crystal, case, method, remark, C_Q (e²qQ/h) of ¹⁷O [MHz]
a-InGaZnO4 (cooling rate 270 K/ps), "O atom (bonded to 4 In; 3.25 Å from the defect) at interstitial H (charge -1; as a hydroxyl; nearest metals Zn at 2.6 Å, In at 2.7 Å, In at 2.7 Å, In at 2.7 Å and In at 2.9 Å)", HSE06 on r2SCAN geometries, "such values missed their lab check; a learned potential made the glass; it may ionize in a larger cell; metals trap two of the electrons, and in HSE06 such forms are almost never as stable as charge +1; the sign means little, as η is near 1", -3.63